Calculated properties

At the r2SCAN+rVV10 level, a Br-for-S substitution (Br<sub>S</sub>) (site 2 of 3) in MoWS<sub>3</sub>Se [P-3m1] (substituted fraction x = 1/18) (remark: doubtful: the moment doesn't fit the electron count, so bands are partly filled on this k-mesh) shows a net spin magnetization integrated over the cell of 0.624 μ_B and a max. atomic spin moment m<sub>s</sub> of 0.144 μ_B.